{"formula": "Ga5P3Se3", "sg": "Pmm2", "xc": "r²SCAN", "linear pressure coefficient of E_g [meV/GPa]": 28.7, "calculated ∂E_g/∂(ln V) [eV]": -1.71, "bulk modulus −V(∂P/∂V) [GPa]": 59.5}
{"formula": "TaZr3S8", "sg": "R-3m", "xc": "r²SCAN+rVV10", "electric field gradient (EFG) V_zz at zirconium nuclei [×10²¹ V/m²]": -2.70, "η_Q(Zr)": 0.61, "abs(C_Q) for Zr [MHz]": 11.5, "frequency of the uppermost Zr NQR line [MHz]": 3.24, "electric field gradient (EFG) V_zz at tantalum nuclei [×10²¹ V/m²]": -9.73, "η_Q(Ta)": 0.00}
{"formula": "NbZr2ScO", "sg": "P4/mmm", "xc": "r²SCAN", "ε_2 at 0.5 eV excluding the intraband (Drude) term": 56, "ε_2 at 0.75 eV excluding the intraband (Drude) term": 42, "ε_2 at 1 eV excluding the intraband (Drude) term": 38, "ε_2 at 1.25 eV excluding the intraband (Drude) term": 34, "ε_2 at 1.5 eV excluding the intraband (Drude) term": 31, "ε_2 at 2 eV excluding the intraband (Drude) term": 22}
{"formula": "Zn5Mg5Ca2", "sg": "Pmmm", "xc": "r²SCAN", "NN Zn–Zn separation [angstrom]": 2.74, "NN Mg–Zn separation [angstrom]": 2.76, "NN Mg–Mg separation [angstrom]": 2.89, "NN Ca–Mg separation [angstrom]": 3.17}